r²SCAN+rVV10 and r²SCAN gives monoclinic ZnC4N2H4I2 (space group P21/m, monoclinic) a strongest infrared line of 1447 cm-1, a strongest infrared line's intensity of 241 km/mol, a total infrared intensity of 1140 km/mol and a highest polar longitudinal frequency of 3184 cm-1.
DFT (r2SCAN) gives orthorhombic YAlO3 (space group Cmcm, orthorhombic) a strongest infrared line of 331 cm-1, a strongest infrared line's intensity of 404 km/mol, a total infrared intensity of 3634 km/mol and a highest polar longitudinal frequency of 943 cm-1.
r²SCAN+rVV10 and r²SCAN predicts that trigonal SnP2O6F2 (space group P-3, trigonal) has a strongest infrared line of 1121 cm-1, a strongest infrared line's intensity of 4124 km/mol, a total infrared intensity of 6752 km/mol and a highest polar longitudinal frequency of 1248 cm-1.
r²SCAN+rVV10 and r²SCAN predicts that BaIn2Te4 (space group I422) has a strongest infrared line of 147 cm-1, a strongest infrared line's intensity of 441 km/mol, a total infrared intensity of 1027 km/mol and a highest polar longitudinal frequency of 181 cm-1.
DFT (r2SCAN) gives monoclinic InVO4 (space group C2/m) a strongest infrared line of 620 cm-1, a strongest infrared line's intensity of 983 km/mol, a total infrared intensity of 5204 km/mol and a highest polar longitudinal frequency of 1054 cm-1.
DFT (r2SCAN) gives tetragonal BaAgSeF (space group P4/nmm, tetragonal) a strongest infrared line of 201 cm-1, a strongest infrared line's intensity of 291 km/mol, a total infrared intensity of 918 km/mol and a highest polar longitudinal frequency of 338 cm-1.
r²SCAN+rVV10 and r²SCAN gives rhombohedral GaSiSe (space group R-3m, rhombohedral) a strongest infrared line of 206 cm-1, a strongest infrared line's intensity of 296 km/mol, a total infrared intensity of 333 km/mol and a highest polar longitudinal frequency of 346 cm-1.
DFT (r2SCAN) predicts that ScIn(PO4)2 (space group I-4m2) has a strongest infrared line of 974 cm-1, a strongest infrared line's intensity of 4181 km/mol, a total infrared intensity of 10280 km/mol and a highest polar longitudinal frequency of 1193 cm-1.